DFT results

Formula; Symmetry; Theory; Average DOS within approximately ±0.4 eV of the Fermi level [states/eV per atom]
ScZr2Co; #62; HSE06; 0.780